First-principles data

Task: estimate the ωB97M-V//ωB97X-D3(BJ) result for the gas-phase dissociation SnH2Me⁺ → SnH2⁺ (as loosely held pieces) + CH3 (remark: not checked against measurements).
Answer: energy of dissociation at 0 K 2.38 eV

Q: What does HSE06 on r2SCAN+rVV10 geometries give for a free-standing (001) film of 6 cation layers cut from monoclinic (P21/c) ZrO2 (with 2 HF taken up on each face per 27 Å² cell) (remark: not checked against measurements; sensitive to the arrangement of H; the k-mesh can miss a band edge)?
A: The mean electron affinity χ of the two faces, referenced to the bulk conduction band minimum is 2.89 eV.

Task: estimate the r2SCAN+rVV10 result for pseudomorphic Ir/Ag(100) (1 atomic layer).
Answer: electron work function 5.77 eV, min. distance, first deposited layer to substrate silver atoms 2.82 angstrom, Bader charge per atom in the first layer -0.14 e, unsigned Hirshfeld spin moment per atom in the outermost layer 1.27 Bohr magnetons and surface d-band center vs. EF, top layer -1.41 eV

Task: estimate the RPBE//r2SCAN+rVV10 result for the reaction O(surface) + 2 HCl(g) → 2 Cl(surface) + H2O(g) on MgO(100), initially unterminated, after 5.7 O/nm² were exchanged for 2 Cl each (surface area of 1.41 nm² per cell) (remark: not checked against measurements; a rebuilt layer, which a real surface needn't reach).
Answer: mean energy of reaction for building up this coverage from zero -0.62 eV and coverage-averaged reaction energy, 2.8 nm⁻² → this coverage -0.56 eV

Q: What does ωB97M-V//r2SCAN+rVV10 give for tetrakis(ethylmethylamido)hafnium adsorbed on a full inhibitor layer of bis(dimethylamino)dimethylsilane (bound by SiMe2(NMe2)2 + H* → SiC4H12N* + C2H7N; 1.7 per nm²) on a-HfO2 (6.7 OH/nm²) (A = 1.19 nm² per cell) (remark: not checked against measurements; one patch of a glass that a learned potential made)?
A: The E_ads of the molecule (negative = bound) is -1.18 eV.

Task: estimate the ωB97M-V with measured sublimation enthalpies and rev-vdW-DF2's formation energy of the solid result for the reaction W(CH3)6(g) + 8/3 Si3H8(g) → WSi2(s) + 6 SiH3CH3(g) + 5/3 H2(g) (remark: this method missed its lab check).
Answer: ΔH_rxn(298 K) -8.66 eV

Q: What does optB88-vdW on rev-vdW-DF2 geometries give for an ordered monolayer of the alcohol C4H10O (R-OH → RO* + ½ H2, R = butyl) on pristine Cu(111) (1-molecule cell, 4.55 molecules/nm²) (remark: this kind of calculation missed its lab check; such changes were mostly too negative; noisy by about 0.05 eV)?
A: The coating-induced work function change is -1.60 eV.

Task: estimate the r2SCAN+rVV10 result for Mo_6/NH-TiN(111) (full NH layer on the next N sites) (most stable isomer lying flat on the surface) (remark: an idealized termination).
Answer: shortest intracluster Mo–Mo distance 2.14 angstrom, closest contact with a surface N atom 2.07 angstrom, Bader net charge on the supported cluster (positive = electron-deficient) 1.97 e, net Hirshfeld spin moment of the cluster 0.7 Bohr magnetons and energy to detach the cluster from the support with its shape held frozen (positive if bound) 3.97 eV

Task: estimate the r2SCAN + T-matrix and Boltzmann transport result for interstitial Zn in zinc-blende AlAs in F-43m (charge +2, no free-carrier scattering, 1e20 defects/cm³) (remark: this method missed its lab check on dopants that give free carriers; the defect's scattering is probably a little low).
Answer: κph at room temperature for a 20 nm phonon-boundary scattering length 6.53 W m⁻¹ K⁻¹, κph at room temperature for a 100 nm phonon-boundary scattering length 13.2 W m⁻¹ K⁻¹ and κph at room temperature for a 1000 nm phonon-boundary scattering length 24.3 W m⁻¹ K⁻¹

Task: estimate the rev-vdW-DF2 result for COOH adsorbed on Co(0001) (remark: this method missed its lab check).
Answer: reaction energy to form it from the gases H2O, CH4 and H2 1.43 eV

Task: estimate the scalar-relativistic LDA result for an isolated pair of neutral Na and Bi atoms (lowest electronic state found, relative to the separate atoms) (remark: not checked against measurements).
Answer: interatomic potential at 0.25 Å 8696.8 eV, interatomic potential at 0.3 Å 5598.7 eV, interatomic potential at 0.35 Å 3786.0 eV, interatomic potential at 0.4 Å 2655.2 eV, interatomic potential at 0.45 Å 1905.1 eV and interatomic potential at 0.5 Å 1389.9 eV

Task: estimate the PBE0-D3(BJ)//ωB97X-D3(BJ) result for gas-phase negative ion formation via e⁻ + SnH(NH2) → Sn(NH2) + H⁻ (remark: not checked against measurements).
Answer: 0 K thermochemical threshold energy 2.02 eV